Computed values

At the r2SCAN+rVV10 level, monoclinic Rb₂Tl₂Se₂S [C2/m] shows an electrons per atom (filled shells, Rb 4p) of 6.0, a band centre from the valence band top (filled shells, Rb 4p) of -11.28 eV, an electrons per atom (filled shells, Tl 6s) of 1.6, a band centre from the valence band top (filled shells, Tl 6s) of -5.39 eV, an electrons per atom (filled shells, Tl 6p) of 1.3 and an electrons per atom (filled shells, Se 4p) of 4.7.
According to r2SCAN, tetragonal PaC₂ [I4/mmm] has a mean Bader basin volume (Pa) of 17.4 Å³ and a mean Bader basin volume (C) of 11.3 Å³.
According to r2SCAN, monoclinic Sr₂AgGa₂ [C2/m] has a permittivity at 633 nm (ε1) of -4.4 and a permittivity at 633 nm (ε2) of 15.
At the HSE06 level, cubic Ba₂CaReO₆ [Fm-3m] shows a calculated least direct gap of 1.26 eV.